## orthorhombic intermetallic Sr3Zn2Sn2 (Immm)
DFT-r2SCAN results
longest distance from Zn to its first shell of neighbours: 2.691 Å

## orthorhombic intermetallic Ag2Zn5Al (Pbam), biaxially strained by +3% in the (010) plane
DFT-r2SCAN results
longest distance from Zn to its first shell of neighbours: 2.926 Å
strain normal to the (010) plane: -2.256 %

## monoclinic MgZnO2 (magnesium zinc oxide) (C2/m), biaxially strained by +3% in the (001) plane
DFT-r2SCAN results
longest distance from Zn to its first shell of neighbours: 2.204 Å
strain normal to the (001) plane: -1.756 %